Calculated properties

compound; system; functional; remark; core-electron binding energy shift ΔCEBE of O 1s from the O mean in the defect-free film [eV]
low-density a-InGaZnO4 model with ρ = 5.53 g·cm⁻³; "O atom (neighbours Ga at 1.94 Å (which has 5 O), Zn at 2.01 Å (4 O), In at 2.12 Å (5 O), In at 2.20 Å (5 O); 3.3 Å from the defect) at interstitial H (charge -1; as H on metal; nearest metals Zn at 1.6 Å, Zn at 1.7 Å, In at 3.2 Å, In at 3.4 Å and Zn at 3.4 Å)"; HSE06 ΔSCF on r2SCAN geometries; "not checked against measurements; a learned potential made the glass; usually not the lowest form at this charge; without the cell's charged background, about 0.2 eV higher per unit of positive charge"; -0.06